First-principles data

- RbK2LaCl6 (R3): LDA (VWN) theoretical energy band gap 4.59 eV
- K4ZnSb2 (R-3m), +1% biaxial strain in the (10-10) plane: GGA-PBEsol (remark: doubtful) static dielectric constant κ 8.9
- V$_8$Rh (I4/mmm): GGA-PBEsol elastic modulus C$_{33}$ 322.4 GPa, elastic modulus C$_{44}$ 53.50 GPa, Poisson's ratio (Voigt–Reuss–Hill average) 0.366, polycrystalline longitudinal sound velocity 6.407 km/s, shear sound speed (polycrystalline) 2.943 km/s, elastic Debye temperature θ$_D$ 420.8 K
- Y$_2$Se$_3$ (Fddd), on the lattice of Y2S3: r²SCAN (remark: without LO-TO splitting) highest phonon wavenumber at q = 0 (without LO–TO splitting) 256 cm-1